r2SCAN+SOC predicts that a neutral Ta-on-Ti antisite in Ti2Ta4Nb (P-1) (35-atom cell, from the pure elements) (remark: doubtful: it includes the strain energy of another functional's geometry) has a defect formation energy of 0.0 eV.